At the r²SCAN + T-matrix and Boltzmann transport level, interstitial Ta in cubic BAs [F-43m] (charge +1, no free-carrier scattering, 1e20 defects/cm³) (remark: this method missed its lab check on dopants that give free carriers) shows a lattice contribution to the thermal conductivity at 200 K of 82.0 W/m-K, a lattice contribution to the thermal conductivity at 400 K of 56.8 W/m-K and a lattice contribution to the thermal conductivity at 600 K of 47.1 W/m-K.